DFT results

adsorbate-free Ge(100) with buckled Ge-Ge dimers in a p(2×2) arrangement, Si atom (in I2Si; bonded to 2 I, and to Ge of the surface) of reacted SiI4 (split into I2Si (on Ge) and 2 × I (on Ge)), θ = 0.78 nm⁻² | PBEsol ΔSCF on r²SCAN+rVV10 geometries (remark: its lab check passed, but had no case like this; other products may be lower) | Si 2p3/2 binding energy (referenced to the vacuum level of the adsorbate-free surface, calibrated to one measured line): 105.33 eV
bare β-Si3N4(0001), surface Si atom (bonded to 3 N, and to As of the adsorbate; 0.3 Å below the adsorbate-free surface's top heavy atom) beside intact adsorbed AsH3, coverage 0.67 per nm² | HSE06 ΔSCF on r²SCAN+rVV10 geometries (remark: its lab check passed, but had no case like this; the surface is metastable, as it has a lower form; at best metastable, as a reacted form is lower) | Si 2p3/2 binding energy (referenced to the vacuum level of the adsorbate-free surface, calibrated to one measured line): 106.83 eV | Si 2p3/2 binding energy shift relative to the substrate peak: 0.02 eV
Si(111) surface with each outermost Si atom capped by one H atom, surface Si atom (bonded to 3 Si, and to C of the adsorbate; level with the adsorbate-free surface's top heavy atom) beside reacted CH2 (turned into CH3 (with H from the slab, on Si)), θ = 0.87 nm⁻² | r²SCAN ΔSCF on r²SCAN+rVV10 geometries (remark: other products may be lower) | Si 2p3/2 binding energy (referenced to the vacuum level of the adsorbate-free surface, calibrated to one measured line): 104.17 eV | Si 2p3/2 binding energy shift relative to the substrate peak: 0.18 eV | Si 2p3/2 XPS shift due to initial-state effects, measured from the substrate's own peak: -0.07 eV | final-state relaxation term in BE(Si 2p3/2) − BE(substrate Si 2p3/2): 0.25 eV
Si₀.₅Ge₀.₅(100) with OH and H coadsorbed at the Si and Ge sites, respectively, of every dimer, on alternate sides of the row, surface Si atom (bonded to O and 2 Si, and to I of the adsorbate; 1.6 Å below the adsorbate-free surface's top heavy atom) beside reacted SiH2I2 (split into H2ISi (on Ge) and I (on Si)), θ = 0.82 nm⁻² | PBEsol ΔSCF on r²SCAN+rVV10 geometries (remark: its lab check passed, but had no case like this; one random arrangement of the alloy; other products may be lower) | Si 2p3/2 binding energy (referenced to the vacuum level of the adsorbate-free surface, calibrated to one measured line): 105.09 eV | Si 2p3/2 binding energy shift relative to the substrate peak: 1.33 eV
pristine Pd(111), Si atom (in Cl3Si; bonded to 3 Cl, and to 3 Pd of the surface) of reacted SiCl4 (split into Cl3Si (on Pd) and Cl (on Pd)), θ = 0.95 nm⁻² | PBEsol ΔSCF on r²SCAN+rVV10 geometries (remark: its lab check passed, but had no case like this; other products may be lower) | Si 2p3/2 core-level binding energy relative to EF (calibrated against one experimental peak): 101.05 eV
fluorinated monoclinic HfO2(001), with 7.6 bridging F per nm², Si atom (bonded to N and 3 C; one of 2 alike) of intact adsorbed SiMe3(NHSiMe3), coverage 0.95 per nm² | PBEsol ΔSCF on r²SCAN+rVV10 geometries (remark: its lab check passed, but had no case like this; one of several forms of this termination; the surface is metastable, as it has a lower form) | Si 2p3/2 binding energy (referenced to the vacuum level of the adsorbate-free surface, calibrated to one measured line): 105.94 eV
α-cristobalite SiO₂(101) with a surface NH₂ density of 4.9 nm⁻², Si atom (in Cl5Si2; bonded to 2 Cl and Si, and to N of the surface) of the adsorbed product of the step N-H* + Si2Cl6 → N-Si(SiCl3)Cl2* + HCl (SiCl3 = trichlorosilyl), θ = 0.61 nm⁻² | r²SCAN ΔSCF on r²SCAN+rVV10 geometries (remark: its lab check passed, but had no case like this; one of several forms of this termination; the surface is metastable, as it has a lower form; the product may have lower forms) | Si 2p3/2 binding energy (referenced to the vacuum level of the adsorbate-free surface, calibrated to one measured line): 107.07 eV | Si 2p3/2 binding energy shift relative to the substrate peak: 0.05 eV | Si 2p3/2 XPS shift due to initial-state effects, measured from the substrate's own peak: 0.88 eV | final-state relaxation term in BE(Si 2p3/2) − BE(substrate Si 2p3/2): -0.83 eV
clean NiSi(010) surface (indexed in Pnma with b as the shortest axis), Si atom (bonded to 2 H and 2 N, and to 2 Ni of the surface) of intact adsorbed SiH2(NHtBu)2, θ = 0.44 nm⁻² | RPBE ΔSCF on r²SCAN+rVV10 geometries (remark: its lab check passed, but had no case like this; the thin slab distorts; the surface is metastable, as it has a lower form) | Si 2p3/2 core-level binding energy relative to EF (calibrated against one experimental peak): 101.18 eV | Si 2p3/2 binding energy shift relative to the substrate peak: 1.50 eV
pristine W(110), Si atom (bonded to 4 W of the surface) of reacted SiH2 (split into Si (on W) and 2 × H (on W)), θ = 0.88 nm⁻² | RPBE ΔSCF on r²SCAN+rVV10 geometries (remark: its lab check passed, but had no case like this; other products may be lower) | Si 2p3/2 core-level binding energy relative to EF (calibrated against one experimental peak): 98.24 eV
bare TiN(100), Si atom (in SiH3; bonded to 3 H, and to N of the surface) of the adsorbed product of the step SiH3(NSi2H6) → SiH3* + NSi2H6*, coverage 0.86 per nm² | PBEsol ΔSCF on r²SCAN+rVV10 geometries (remark: its lab check passed, but had no case like this; the program warned about the relaxation's electronic state; the product may have lower forms) | Si 2p3/2 core-level binding energy relative to EF (calibrated against one experimental peak): 101.58 eV
hydroxyl-terminated wurtzite ZnO(0001) with bridging OH at a surface density of 5.6 nm⁻², Si atom (bonded to 2 N and 2 C, and to O of the surface) of intact adsorbed SiMe2(NMe2)2, θ = 0.92 nm⁻² | r²SCAN ΔSCF on r²SCAN+rVV10 geometries (remark: its lab check passed, but had no case like this; the slab has an unscreened polarization field; the slab's own field lowers the top's lines by roughly 0.2 eV against the substrate's; a bond of the surface opens) | Si 2p3/2 binding energy (referenced to the vacuum level of the adsorbate-free surface, calibrated to one measured line): 104.57 eV
clean AlN(101̄0), Si atom (in SiH3; bonded to 3 H, and to N of the surface) of the adsorbed product of the step SiH3(NiPr2) → SiH3* + NiPr2*, θ = 1.08 nm⁻² | HSE06 ΔSCF on r²SCAN+rVV10 geometries (remark: its lab check passed, but had no case like this; the product may have lower forms) | Si 2p3/2 binding energy (referenced to the vacuum level of the adsorbate-free surface, calibrated to one measured line): 106.37 eV
hydroxylated α-Al2O3(0001), with 15.3 bridging OH per nm², Si atom (in a molecule with no bond to the surface; bonded to N and 3 C) of intact adsorbed SiMe3(NEt2), coverage 0.73 per nm² | PBEsol ΔSCF on r²SCAN+rVV10 geometries (remark: its lab check passed, but had no case like this) | Si 2p3/2 binding energy (referenced to the vacuum level of the adsorbate-free surface, calibrated to one measured line): 105.12 eV
bare 4H-SiC(112̄0), surface Si atom (bonded to 3 C, and to C of the adsorbate; level with the adsorbate-free surface's top heavy atom) beside intact adsorbed pyridine, θ = 0.93 nm⁻² | PBEsol ΔSCF on r²SCAN+rVV10 geometries | Si 2p3/2 binding energy (referenced to the vacuum level of the adsorbate-free surface, calibrated to one measured line): 105.21 eV | Si 2p3/2 binding energy shift relative to the substrate peak: -0.36 eV